DFT results

Compound; Symmetry; Method; ΔEf [eV atom⁻¹]
B2OS2; P-3m1; HSE06; -1.1